At the HISS level, interstitial O near the interface of amorphous ZrO2 on amorphous Al2O3 (4.3 Å into the amorphous ZrO2 from interface 1, bonded to 1 O + 2 Zr at charge +2, bonded to 3 Zr at charge -2) (remark: one site in one model; a metastable level in HSE06; includes a wider rearrangement of the stack; the defect moves or rebonds away from this site; its depth differs with its charge; the same calculation in HSE06 missed its lab check) shows a Fermi level above the amorphous ZrO₂ VBM at which charge states +2 and +1 have equal formation energy of 1.52 eV.